tetragonal SnTiO4 (P-421m) | r2SCAN+rVV10 | density ρ: 5.71 g/cm³ | signed distance to the hull of all other phases (positive above): 40 meV/atom | atomisation energy per atom: 5.92 eV per atom
orthorhombic InTmSr2Se5 (Cmc21) | r2SCAN+rVV10 | density ρ: 5.82 g/cm³ | signed distance to the hull of all other phases (positive above): 10 meV/atom
RuSn2 (I4/mcm) | DFT (r2SCAN) | density ρ: 9.58 g/cm³ | signed distance to the hull of all other phases (positive above): 68 meV/atom | atomisation energy per atom: 4.37 eV per atom | electronic density of states at the Fermi level N(E_F): 0.57 per eV per atom
rhombohedral AlIn8Y7Te16 (R-3m) | HSEsol | density ρ: 5.84 g/cm³ | signed distance to the hull of all other phases (positive above): 48 meV/atom